Calculated properties

Task: estimate the r2SCAN+rVV10 result for Ni₂SnTe₃ (Pc).
Answer: theoretical density 8.14 g/cc, crystal binding energy relative to isolated atoms 3.67 eV per atom and N(EF) 0.522 per eV per atom

Task: estimate the r2SCAN result for Be₂SiO₄ (beryllium silicate) (P2₁/m).
Answer: theoretical density 2.83 g/cc and crystal binding energy relative to isolated atoms 6.28 eV per atom
Measurements on Be2SiO4 (phenacite, R-3) find a density of 3 g/cm³.

Q: What does r2SCAN give for CoFe₆Rh₂ (I4/mmm)?
A: The theoretical density is 8.91 g/cc, the energy above the convex hull of competing phases is 10 meV/atom, the crystal binding energy relative to isolated atoms is 5.02 eV per atom and the N(EF) is 0.45 per eV per atom.

Q: What does r2SCAN+rVV10 give for La₄NiSb₅ (P2₁/c)?
A: The theoretical density is 6.63 g/cc, the energy above the convex hull of competing phases is 35 meV/atom, the crystal binding energy relative to isolated atoms is 4.82 eV per atom and the N(EF) is 0.22 per eV per atom.

Task: estimate the r2SCAN result for NbO₅V (P4₂/m).
Answer: theoretical density 4.27 g/cc and crystal binding energy relative to isolated atoms 6.16 eV per atom

Q: What does r2SCAN give for C₃OsRe₄W (Cmc2₁)?
A: The theoretical density is 18.39 g/cc, the energy above the convex hull of competing phases is 79 meV/atom, the crystal binding energy relative to isolated atoms is 7.70 eV per atom and the N(EF) is 0.24 per eV per atom.

Task: estimate the r2SCAN result for B6P (Pmna).
Answer: theoretical density 2.53 g/cc, energy above the convex hull of competing phases 210 meV/atom and crystal binding energy relative to isolated atoms 5.91 eV per atom
As measured, B6P (R-3m) has a density of 2.6 g/cm³ (crystal or theoretical maximum density).

Task: estimate the r2SCAN+rVV10 result for AuKTe (P6₃/mmc).
Answer: theoretical density 6.64 g/cc, energy above the convex hull of competing phases -46 meV/atom, crystal binding energy relative to isolated atoms 3.14 eV per atom and N(EF) 0.02 per eV per atom

Task: estimate the r2SCAN result for LiCu2NbS4 (I-4).
Answer: theoretical density 3.38 g/cc, energy above the convex hull of competing phases 31 meV/atom and crystal binding energy relative to isolated atoms 4.35 eV per atom

Q: What does r2SCAN+rVV10 give for Ag₂CoGe₂Te₅ (R-3m)?
A: The theoretical density is 7.25 g/cc, the energy above the convex hull of competing phases is 111 meV/atom, the crystal binding energy relative to isolated atoms is 3.20 eV per atom and the N(EF) is 0.23 per eV per atom.

Task: estimate the r2SCAN+U result for Mn2O(SO4) (I41/amd).
Answer: theoretical density 3.73 g/cc

Task: estimate the r2SCAN result for GdMoO₅ (P2₁/c).
Answer: theoretical density 5.32 g/cc, energy above the convex hull of competing phases 53 meV/atom and crystal binding energy relative to isolated atoms 6.01 eV per atom